r²SCAN run on NbWMo (P3m1) finished: lattice constant a = 4.522 Å, lattice constant c = 2.777 Å, density = 12.59 g/cm³, mean distance to the nearest neighbour = 2.762 Å